gas-phase dissociative ionization e⁻ + Si(iPr)3 → Si(iPr)2 + iPr⁺ + 2 e⁻; ωB97M-V//ωB97X-D3(BJ) (remark: not checked against measurements); thermochemical threshold energy at 0 K: 9.47 eV
the gas-phase dissociative electron attachment e⁻ + TiEtCl2 → TiCl2 + C2H5⁻; r2SCAN-D4//ωB97X-D3(BJ) (remark: not checked against measurements); thermochemical threshold energy at 0 K: 2.82 eV
gas-phase dissociative ionization e⁻ + MoOCl(NEtMe) → MoO(NEtMe) + Cl⁺ + 2 e⁻; PBE0-D3(BJ)//ωB97X-D3(BJ) (remark: not checked against measurements; a ground state's spin is unsure); thermochemical threshold energy at 0 K: 17.38 eV
gas-phase dissociative ionization e⁻ + SeH(SiMe3) → Se(SiMe3)⁺ + H + 2 e⁻; PBE0-D3(BJ)//ωB97X-D3(BJ) (remark: not checked against measurements); thermochemical threshold energy at 0 K: 11.57 eV
ionizing electron–Pt(CO)2(PF3) collision producing Pt(CO)2 + PF3⁺ + 2e in the gas phase; B2GP-PLYP-D3(BJ)//ωB97X-D3(BJ) (remark: not checked against measurements); thermochemical threshold energy at 0 K: 12.34 eV
gas-phase DEA reaction e⁻ + ZnF → Zn + F⁻; B2GP-PLYP-D3(BJ)//ωB97X-D3(BJ) (remark: not checked against measurements); thermochemical threshold energy at 0 K: -0.43 eV
the gas-phase ion-pair formation e⁻ + Ga(NEtMe)2 → Ga(NEtMe)⁺ + NEtMe⁻ + e⁻; PBE0-D3(BJ)//ωB97X-D3(BJ) (remark: not checked against measurements); thermochemical threshold energy at 0 K: 7.68 eV
gas-phase dissociative electron attachment e⁻ + HfMe → Hf + CH3⁻; PBE0-D3(BJ)//ωB97X-D3(BJ) (remark: not checked against measurements; an atom's spin-orbit lowering may be too small); thermochemical threshold energy at 0 K: 3.03 eV
the gas-phase dissociative ionization e⁻ + SiMe2(SiMe3) → SiMe2 + SiMe3⁺ + 2 e⁻; CCSD(T)//ωB97X-D3(BJ) (remark: not checked against measurements); thermochemical threshold energy at 0 K: 8.61 eV
the gas-phase dissociative electron attachment e⁻ + Fe(OH)(Me-amd) → Fe(OH) + Me-amd⁻, Me-amd: N,N'-dimethylacetamidinato; r2SCAN-D4//ωB97X-D3(BJ) (remark: not checked against measurements; a ground state's spin is unsure); thermochemical threshold energy at 0 K: 2.37 eV
the gas-phase dissociative ionization e⁻ + CrO2(OH) → CrO2 + OH⁺ + 2 e⁻; r2SCAN-D4//ωB97X-D3(BJ) (remark: not checked against measurements; the double hybrid and the other functionals disagree); thermochemical threshold energy at 0 K: 17.37 eV
the gas-phase dissociative electron attachment e⁻ + Ca(O2CH) → Ca + O2CH⁻; r2SCAN-D4//ωB97X-D3(BJ) (remark: not checked against measurements); thermochemical threshold energy at 0 K: 1.61 eV
the gas-phase dissociative ionization e⁻ + GeCl3(NHMe) → GeCl3 + NHMe⁺ (rearranged) + 2 e⁻; r2SCAN-D4//ωB97X-D3(BJ) (remark: not checked against measurements); thermochemical threshold energy at 0 K: 9.20 eV
e + GaCl(OH2) → Cl + Ga(OH2)+ + 2e (dissociative ionization, gas phase); B2GP-PLYP-D3(BJ)//ωB97X-D3(BJ) (remark: not checked against measurements); thermochemical threshold energy at 0 K: 9.92 eV
electron-induced dipolar dissociation of gaseous Hf(OH)2 into Hf(OH)⁺ and OH⁻; B2GP-PLYP-D3(BJ)//ωB97X-D3(BJ) (remark: not checked against measurements); thermochemical threshold energy at 0 K: 10.38 eV
gas-phase dissociative ionization e⁻ + Sn(allyl)2 → Sn(allyl)⁺ + allyl + 2 e⁻; ωB97M-V//ωB97X-D3(BJ) (remark: not checked against measurements); thermochemical threshold energy at 0 K: 8.16 eV
gas-phase ion-pair formation e⁻ + c-C3F6 → C3F5⁺ (SMILES F[C]1C(F)(F)C1(F)F) (rearranged) + F⁻ + e⁻, parent molecule: hexafluorocyclopropane; PBE0-D3(BJ)//ωB97X-D3(BJ) (remark: not checked against measurements); thermochemical threshold energy at 0 K: 8.22 eV
gas-phase DEA reaction TaCl2I + e⁻ → TaClI + Cl⁻; CCSD(T)//ωB97X-D3(BJ) (remark: not checked against measurements; a ground state's spin is unsure); thermochemical threshold energy at 0 K: 1.21 eV
the gas-phase dissociative ionization e⁻ + SnOF → SnO + F⁺ + 2 e⁻; CCSD(T)//ωB97X-D3(BJ) (remark: not checked against measurements); thermochemical threshold energy at 0 K: 20.14 eV
process SnOBr(g) + e⁻ → SnO(g) + Br⁺(g) + 2e⁻; r2SCAN-D4//ωB97X-D3(BJ) (remark: not checked against measurements); thermochemical threshold energy at 0 K: 13.41 eV
gas-phase dissociative electron attachment e⁻ + Zr(NMe2)(OH)2 → Zr(OH)2⁻ + NMe2; ωB97M-V//ωB97X-D3(BJ) (remark: not checked against measurements); thermochemical threshold energy at 0 K: 3.39 eV
gas-phase ion-pair formation e⁻ + ScCp → Sc⁺ + Cp⁻ + e⁻; PBE0-D3(BJ)//ωB97X-D3(BJ) (remark: not checked against measurements); thermochemical threshold energy at 0 K: 8.38 eV
gas-phase dissociative ionization e⁻ + Ta(NtBu)(NMe2) → Ta(NMe2)⁺ + NtBu + 2 e⁻; r2SCAN-D4//ωB97X-D3(BJ) (remark: not checked against measurements; a ground state's spin is unsure); thermochemical threshold energy at 0 K: 12.13 eV
gas-phase dipolar dissociation e⁻ + BN → N⁺ + B⁻ + e⁻, parent molecule: boron mononitride; CCSD(T)//ωB97X-D3(BJ) (remark: not checked against measurements); thermochemical threshold energy at 0 K: 18.57 eV